DFT results

r2SCAN with a full core hole predicts that an O atom (neighbours Ga at 1.81 Å (which has 4 O), Ga at 1.84 Å (4 O), Ga at 2.06 Å (6 O)) in a-In-Ga-O (cation ratio In:Ga = 1:5) (defect-free, quenched sample 3, 1 eV broadening, energy scale calibrated to ZnO's measured peak) (remark: not checked against measurements; a learned potential made the glass) has a peak cross-section of the O K-edge absorption (1st of 2 peaks) of 1.21 Mb and a peak cross-section of the O K-edge absorption (2nd of 2 peaks) of 0.82 Mb.
r2SCAN with half a core hole predicts that the mean spectrum of 8 random O atoms in a-In-Ga-O (cation ratio In:Ga = 1:2) (defect-free, quenched sample 1, 1 eV broadening, energy scale calibrated to ZnO's measured peak) (remark: not checked against measurements; a learned potential made the glass) has a peak cross-section of the O K-edge absorption (1st of 2 peaks) of 0.97 Mb and a peak cross-section of the O K-edge absorption (2nd of 2 peaks) of 0.90 Mb.
LAK with a full core hole on r2SCAN geometries gives an O atom (of a hydroxyl; neighbours Ga at 1.88 Å (which has 4 O), In at 2.15 Å (6 O); H at 0.988 Å; 0.99 Å from the defect) at interstitial H (charge +1; as a hydroxyl; nearest metals Ga at 2.4 Å, In at 2.5 Å, Ga at 2.5 Å, Ga at 2.8 Å and Ga at 3.0 Å) in amorphous indium gallium zinc oxide with an atomic ratio of In:Ga:Zn = 2:3:1 (1 eV broadening, energy scale calibrated to ZnO's measured peak) (remark: not checked against measurements; a learned potential made the glass; includes a lasting rearrangement of the glass) a peak cross-section of the O K-edge absorption (the only peak) of 1.26 Mb.
LAK with a full core hole on r2SCAN geometries predicts that an O atom (neighbours Ga at 1.81 Å (which has 4 O), In at 2.11 Å (5 O), In at 2.13 Å (5 O)) in amorphous indium gallium zinc oxide with an atomic ratio of In:Ga:Zn = 2:1:1 (defect-free, quenched sample 5, 1 eV broadening, energy scale calibrated to ZnO's measured peak) (remark: not checked against measurements; a learned potential made the glass) has a peak cross-section of the O K-edge absorption (1st of 3 peaks) of 0.86 Mb, a peak cross-section of the O K-edge absorption (2nd of 3 peaks) of 1.01 Mb and a peak cross-section of the O K-edge absorption (3rd of 3 peaks) of 0.36 Mb.
LAK with a full core hole on r2SCAN geometries gives an O atom (neighbours Zn at 2.01 Å (which has 4 O), In at 2.09 Å (4 O), In at 2.24 Å (5 O), In at 2.28 Å (6 O); 2.61 Å from the defect) at an O vacancy (charge 0; the missing O was bonded to 3 In and 1 Zn; nearest metals Zn at 1.6 Å, In at 2.1 Å, In at 2.3 Å, In at 2.8 Å and In at 2.9 Å) in amorphous indium gallium zinc oxide with an atomic ratio of In:Ga:Zn = 5:1:6 (1 eV broadening, energy scale calibrated to ZnO's measured peak) (remark: not checked against measurements; a learned potential made the glass) a peak cross-section of the O K-edge absorption (1st of 3 peaks) of 1.11 Mb, a peak cross-section of the O K-edge absorption (2nd of 3 peaks) of 0.45 Mb and a peak cross-section of the O K-edge absorption (3rd of 3 peaks) of 0.44 Mb.
LAK with a full core hole on r2SCAN geometries gives an O atom (neighbours Ga at 1.90 Å (which has 4 O), In at 2.08 Å (7 O), In at 2.16 Å (6 O), In at 2.39 Å (6 O)) in a-In-Ga-O (cation ratio In:Ga = 3:1) (defect-free, quenched sample 8, 1 eV broadening, energy scale calibrated to ZnO's measured peak) (remark: not checked against measurements; a learned potential made the glass) a peak cross-section of the O K-edge absorption (1st of 2 peaks) of 1.26 Mb and a peak cross-section of the O K-edge absorption (2nd of 2 peaks) of 0.83 Mb.
LAK with a full core hole on r2SCAN geometries gives an O atom (neighbours Ga at 1.82 Å (which has 4 O), In at 2.06 Å (6 O), In at 2.06 Å (6 O)) in amorphous In-Ga oxide (In:Ga = 2:1) (defect-free, quenched sample 7, 1 eV broadening, energy scale calibrated to ZnO's measured peak) (remark: not checked against measurements; a learned potential made the glass) a peak cross-section of the O K-edge absorption (1st of 4 peaks) of 0.68 Mb, a peak cross-section of the O K-edge absorption (2nd of 4 peaks) of 0.64 Mb, a peak cross-section of the O K-edge absorption (3rd of 4 peaks) of 0.74 Mb and a peak cross-section of the O K-edge absorption (4th of 4 peaks) of 0.44 Mb.
r2SCAN with a full core hole predicts that an O atom (neighbours In at 2.09 Å (which has 5 O), In at 2.14 Å (4 O), In at 2.21 Å (5 O), In at 2.21 Å (6 O)) in amorphous InGaZnO4 of low density (5.53 g/cm³) (defect-free, quenched sample 7, 1 eV broadening, energy scale calibrated to ZnO's measured peak) (remark: not checked against measurements; a learned potential made the glass) has a peak cross-section of the O K-edge absorption (1st of 3 peaks) of 1.02 Mb, a peak cross-section of the O K-edge absorption (2nd of 3 peaks) of 0.76 Mb and a peak cross-section of the O K-edge absorption (3rd of 3 peaks) of 0.61 Mb.
r2SCAN with half a core hole predicts that an O atom (neighbours Ga at 1.84 Å (which has 4 O), Zn at 1.91 Å (4 O), Ga at 1.94 Å (5 O)) in a-Ga-Zn-O (cation ratio Ga:Zn = 1:2) (defect-free, quenched sample 4, 1 eV broadening, energy scale calibrated to ZnO's measured peak) (remark: not checked against measurements; a learned potential made the glass) has a peak cross-section of the O K-edge absorption (1st of 2 peaks) of 0.98 Mb and a peak cross-section of the O K-edge absorption (2nd of 2 peaks) of 0.92 Mb.
r2SCAN with half a core hole gives an O atom (neighbours Ga at 1.85 Å (which has 4 O), Ga at 1.85 Å (4 O), Ga at 1.92 Å (5 O)) in amorphous In-Ga-Zn oxide (In:Ga:Zn = 1:4:1) (defect-free, quenched sample 1, 1 eV broadening, energy scale calibrated to ZnO's measured peak) (remark: not checked against measurements; a learned potential made the glass) a peak cross-section of the O K-edge absorption (the only peak) of 1.40 Mb.
LAK with a full core hole on r2SCAN geometries gives an O atom (neighbours Zn at 1.88 Å (which has 4 O), In at 2.10 Å (5 O), In at 2.13 Å (5 O)) in amorphous In-Zn oxide (In:Zn = 1:2) (defect-free, quenched sample 4, 1 eV broadening, energy scale calibrated to ZnO's measured peak) (remark: not checked against measurements; a learned potential made the glass) a peak cross-section of the O K-edge absorption (1st of 2 peaks) of 1.10 Mb and a peak cross-section of the O K-edge absorption (2nd of 2 peaks) of 0.61 Mb.
LAK with a full core hole on r2SCAN geometries gives an O atom (neighbours Zn at 1.93 Å (which has 3 O), In at 2.19 Å (6 O), In at 2.20 Å (6 O), In at 2.32 Å (5 O); 2.56 Å from the defect) at an O vacancy (charge +2; the missing O was bonded to 2 In and 2 Zn; nearest metals Zn at 2.4 Å, In at 2.5 Å, Zn at 2.7 Å, In at 2.8 Å and Zn at 2.9 Å) in amorphous In-Zn oxide (In:Zn = 1:1) (1 eV broadening, energy scale calibrated to ZnO's measured peak) (remark: not checked against measurements; a learned potential made the glass) a peak cross-section of the O K-edge absorption (1st of 5 peaks) of 0.95 Mb, a peak cross-section of the O K-edge absorption (2nd of 5 peaks) of 0.70 Mb, a peak cross-section of the O K-edge absorption (3rd of 5 peaks) of 0.61 Mb, a peak cross-section of the O K-edge absorption (4th of 5 peaks) of 0.64 Mb and a peak cross-section of the O K-edge absorption (5th of 5 peaks) of 0.42 Mb.
r2SCAN with half a core hole predicts that an O atom (neighbours Ga at 1.92 Å (which has 5 O), In at 2.08 Å (4 O), Zn at 2.09 Å (5 O), In at 2.22 Å (6 O)) in amorphous In-Ga-Zn oxide (In:Ga:Zn = 3:1:1) (defect-free, quenched sample 8, 1 eV broadening, energy scale calibrated to ZnO's measured peak) (remark: not checked against measurements; a learned potential made the glass) has a peak cross-section of the O K-edge absorption (1st of 3 peaks) of 1.11 Mb, a peak cross-section of the O K-edge absorption (2nd of 3 peaks) of 1.26 Mb and a peak cross-section of the O K-edge absorption (3rd of 3 peaks) of 0.61 Mb.
LAK with a full core hole on r2SCAN geometries predicts that the mean spectrum of 8 random O atoms in non-crystalline In2O3 (defect-free, quenched sample 6, 1 eV broadening, energy scale calibrated to ZnO's measured peak) (remark: not checked against measurements; a learned potential made the glass) has a peak cross-section of the O K-edge absorption (1st of 2 peaks) of 1.08 Mb and a peak cross-section of the O K-edge absorption (2nd of 2 peaks) of 0.64 Mb.
r2SCAN with a full core hole predicts that an O atom (of a hydroxyl; neighbours Zn at 1.96 Å (which has 4 O), In at 2.18 Å (6 O); H at 0.979 Å; 0.98 Å from the defect) at interstitial H (charge +1; as a hydroxyl; nearest metals Zn at 2.4 Å, Zn at 2.5 Å, In at 2.6 Å, Zn at 2.6 Å and Zn at 3.0 Å) in a-In-Zn-O (cation ratio In:Zn = 2:1) (1 eV broadening, energy scale calibrated to ZnO's measured peak) (remark: not checked against measurements; a learned potential made the glass) has a peak cross-section of the O K-edge absorption (1st of 3 peaks) of 1.17 Mb, a peak cross-section of the O K-edge absorption (2nd of 3 peaks) of 1.09 Mb and a peak cross-section of the O K-edge absorption (3rd of 3 peaks) of 1.00 Mb.
r2SCAN with half a core hole predicts that an O atom (neighbours Ga at 1.90 Å (which has 4 O), Zn at 1.98 Å (4 O), In at 2.13 Å (5 O); 1.72 Å from the defect) at an O vacancy (charge +2; the missing O was bonded to 3 In and 1 Ga; nearest metals Ga at 2.2 Å, In at 2.3 Å, In at 2.4 Å, In at 2.5 Å and Zn at 3.2 Å) in amorphous indium gallium zinc oxide with an atomic ratio of In:Ga:Zn = 3:1:2 (1 eV broadening, energy scale calibrated to ZnO's measured peak) (remark: not checked against measurements; a learned potential made the glass) has a peak cross-section of the O K-edge absorption (1st of 4 peaks) of 1.61 Mb, a peak cross-section of the O K-edge absorption (2nd of 4 peaks) of 0.72 Mb, a peak cross-section of the O K-edge absorption (3rd of 4 peaks) of 0.41 Mb and a peak cross-section of the O K-edge absorption (4th of 4 peaks) of 0.42 Mb.
LAK with a full core hole on r2SCAN geometries predicts that an O atom (neighbours Ga at 1.94 Å (which has 5 O), Zn at 2.04 Å (4 O), Zn at 2.19 Å (4 O), Zn at 2.22 Å (5 O)) in amorphous indium gallium zinc oxide with an atomic ratio of In:Ga:Zn = 1:3:6 (defect-free, quenched sample 5, 1 eV broadening, energy scale calibrated to ZnO's measured peak) (remark: not checked against measurements; a learned potential made the glass) has a peak cross-section of the O K-edge absorption (1st of 3 peaks) of 1.21 Mb, a peak cross-section of the O K-edge absorption (2nd of 3 peaks) of 0.76 Mb and a peak cross-section of the O K-edge absorption (3rd of 3 peaks) of 0.47 Mb.
r2SCAN with a full core hole predicts that an O atom (neighbours Zn at 1.94 Å (which has 4 O), Zn at 1.97 Å (4 O), Zn at 2.03 Å (4 O), Zn at 2.07 Å (5 O)) in a-Ga-Zn-O (cation ratio Ga:Zn = 1:5) (defect-free, quenched sample 4, 1 eV broadening, energy scale calibrated to ZnO's measured peak) (remark: not checked against measurements; a learned potential made the glass) has a peak cross-section of the O K-edge absorption (1st of 3 peaks) of 1.05 Mb, a peak cross-section of the O K-edge absorption (2nd of 3 peaks) of 1.06 Mb and a peak cross-section of the O K-edge absorption (3rd of 3 peaks) of 0.39 Mb.
LAK with a full core hole on r2SCAN geometries gives an O atom (neighbours Ga at 1.90 Å (which has 4 O), Ga at 1.95 Å (5 O), In at 2.07 Å (6 O)) in amorphous indium gallium zinc oxide with an atomic ratio of In:Ga:Zn = 3:2:1 (defect-free, quenched sample 3, 1 eV broadening, energy scale calibrated to ZnO's measured peak) (remark: not checked against measurements; a learned potential made the glass) a peak cross-section of the O K-edge absorption (1st of 3 peaks) of 0.88 Mb, a peak cross-section of the O K-edge absorption (2nd of 3 peaks) of 0.89 Mb and a peak cross-section of the O K-edge absorption (3rd of 3 peaks) of 0.52 Mb.
r2SCAN with half a core hole predicts that an O atom (neighbours Zn at 2.05 Å (which has 4 O), In at 2.09 Å (6 O), In at 2.09 Å (6 O), In at 2.19 Å (6 O)) in a-In-Zn-O (cation ratio In:Zn = 5:1) (defect-free, quenched sample 2, 1 eV broadening, energy scale calibrated to ZnO's measured peak) (remark: not checked against measurements; a learned potential made the glass) has a peak cross-section of the O K-edge absorption (1st of 3 peaks) of 1.14 Mb, a peak cross-section of the O K-edge absorption (2nd of 3 peaks) of 0.73 Mb and a peak cross-section of the O K-edge absorption (3rd of 3 peaks) of 0.75 Mb.
r2SCAN with half a core hole gives an O atom (of a hydroxyl; neighbours Ga at 2.03 Å (which has 4 O), Ga at 2.10 Å (5 O), Zn at 2.36 Å (5 O); H at 0.981 Å; 0.98 Å from the defect) at interstitial H (charge +1; as a hydroxyl; nearest metals Ga at 2.4 Å, Ga at 2.4 Å, Ga at 2.5 Å, Ga at 2.9 Å and Zn at 3.1 Å) in amorphous Ga-Zn oxide (Ga:Zn = 5:1) (1 eV broadening, energy scale calibrated to ZnO's measured peak) (remark: not checked against measurements; a learned potential made the glass) a peak cross-section of the O K-edge absorption (1st of 2 peaks) of 1.00 Mb and a peak cross-section of the O K-edge absorption (2nd of 2 peaks) of 1.37 Mb.